DFT results

HfO$_8$Zr$_3$ (space group I-42m) | r2SCAN | formation energy -3.73 eV atom⁻¹
CoPtSi$_4$ (space group R-3m) | HSE06 | formation energy -0.44 eV atom⁻¹
AsNa$_2$PRb$_4$ (space group P-6m2) | PBEsol | formation energy -0.28 eV atom⁻¹
MgNOSc (space group Pmma) | HSE06 | formation energy -2.30 eV atom⁻¹
Rh$_2$TaZn (space group Pmmm) | optB86b-vdW | formation energy -0.53 eV atom⁻¹
BiLi$_3$Se$_4$ (space group Cmmm) | HSE06 | formation energy -0.69 eV atom⁻¹
Al$_2$CoCu (space group Cmme) | WC (remark: doubtful: it includes the strain energy of another functional's geometry) | formation energy -0.40 eV atom⁻¹
HgInSe (space group P-6m2) | TPSS (remark: doubtful: it includes the strain energy of another functional's geometry) | formation energy -0.23 eV atom⁻¹
Ti3Pt4 (space group I4/mmm) | HSE06 | formation energy -0.97 eV atom⁻¹
Co$_2$Hf$_3$In$_3$ (space group P-62m) | PBEsol | formation energy -0.35 eV atom⁻¹
Br$_5$IK$_2$Zr (space group I4mm) | r2SCAN | formation energy -1.87 eV atom⁻¹
Ag$_5$Ti$_3$ (space group Amm2) | WC | formation energy 0.08 eV atom⁻¹
Nb3Se2 (space group I4/mmm) | LDA (remark: doubtful: it includes the strain energy of another functional's geometry) | formation energy -0.60 eV atom⁻¹
HgMgO$_3$Zn (space group P2/m) | r2SCAN | formation energy -1.62 eV atom⁻¹
CaZn3Se4 (space group P-43m) | r2SCAN | formation energy -1.06 eV atom⁻¹
AlGa$_2$InP$_4$ (space group Pmm2) | PBEsol+D3(BJ) (remark: doubtful: it includes the strain energy of another functional's geometry) | formation energy -0.32 eV atom⁻¹
CaO$_4$Sr$_3$ (space group Pm-3m) | HSE06 | formation energy -2.79 eV atom⁻¹
S$_5$Se$_3$Sn$_3$Ta (space group Pm) | HSE06 (remark: doubtful: it includes the strain energy of another functional's geometry) | formation energy -0.51 eV atom⁻¹
Au$_2$Cu$_9$Ga (space group P-3m1) | r²SCAN+SOC | formation energy -0.06 eV atom⁻¹
AuCaGe$_2$Li (space group I-4m2) | PET-OMat-S (machine-learned potential) | formation energy -0.55 eV atom⁻¹
VW (space group Cmmm) | RPA@r²SCAN | formation energy -0.05 eV atom⁻¹
Ba$_2$LaO$_6$Ta (space group R-3) | SevenNet-0+D3(BJ) (machine-learned potential) | formation energy -3.22 eV atom⁻¹
Bi$_2$KMg$_2$Na (space group P4mm) | AM05 | formation energy -0.40 eV atom⁻¹
InScZr (space group I4mm) | RPA@r²SCAN (remark: doubtful: it includes the strain energy of another functional's geometry) | formation energy -0.32 eV atom⁻¹
Cu$_2$LaPt$_3$ (space group Cmmm) | MACE-MPA-0 (machine-learned potential) | formation energy -0.66 eV atom⁻¹
CuSi (space group Immm) | MACE-MPA-0 (machine-learned potential) | formation energy 0.04 eV atom⁻¹
Ba2CdBi2 (space group Cmc21) | SevenNet-l3i5 (machine-learned potential) | formation energy -0.78 eV atom⁻¹
InAl5As6 (space group C222) | r2SCAN | formation energy -0.59 eV atom⁻¹
Ca2Br3F (space group Pn-3m) | HSE06 (remark: doubtful: it includes the strain energy of another functional's geometry) | formation energy -2.43 eV atom⁻¹
GaO$_4$Sr$_2$ (space group I4/mmm) | HSE06 | formation energy -2.14 eV atom⁻¹
AlPdPt$_2$Ti$_3$Zn$_2$ (space group Amm2) | PBEsol | formation energy -0.74 eV atom⁻¹
InMg$_2$Rh$_3$ (space group Cmmm) | r2SCAN | formation energy -0.55 eV atom⁻¹